melt-quenched amorphous InGaZnO4 (quench rate 3 K/ps), Zn atom (bonded to 4 O; 3.59 Å from the defect) at interstitial H (charge -1; as H on metal; nearest metals Zn at 1.6 Å, Ga at 2.0 Å, Zn at 2.2 Å, Zn at 2.8 Å and Ga at 2.9 Å)
functional: r²SCAN
remark: not checked against measurements; a learned potential made the glass; usually not the lowest form at this charge; without the cell's charged background, about 0.2 eV higher per unit of positive charge; with the core hole its sign may differ
initial-state Zn 1s binding-energy shift (relative to its element's mean in the defect-free film): -0.18 eV
initial-state Zn 1s binding-energy shift (relative to the same atom without the defect): -0.09 eV